When cubic BaTiO3 (space group Pm-3m) is calculated with GGA-PBE (remark: doubtful: it includes the strain energy of another functional's geometry), the energy of formation is -3.0 eV per atom. In experiments on BaTiO3 (P4mm), the formation enthalpy is -1647 kJ/mol, or -3.414 eV/atom (298 K).

We ran GGA-PBE on Al₃P₂As (space group Cm) and found that its energy of formation is -0.6 eV per atom.

We ran GGA-PBE on Ti2AlSn (space group P63/mmc) (remark: doubtful: it includes the strain energy of another functional's geometry) and found that its energy of formation is -0.2 eV per atom.

When RuNbO₄ (space group Cmmm) is calculated with GGA-PBE (remark: doubtful: it includes the strain energy of another functional's geometry), the energy of formation is -1.8 eV per atom.